gaseous NbF was studied in r2SCAN-D4//PBE0-D3(BJ), where its energy of the broken-symmetry triplet relative to the quintet equals 56.7 kJ/mol.
gaseous CoCl3 was studied in ωB97M(2)//PBE0-D3(BJ), where its energy of the broken-symmetry triplet relative to the quintet equals 79.8 kJ/mol.
gaseous RuCl2 was studied in PBE0-D3(BJ) (remark: spin-orbit coupling is treated only roughly), where its energy of the broken-symmetry triplet relative to the quintet equals 76.2 kJ/mol.
gaseous RuI2 was studied in ωB97M-V//PBE0-D3(BJ) (remark: spin-orbit coupling is treated only roughly), where its energy of the broken-symmetry triplet relative to the quintet equals 78.9 kJ/mol.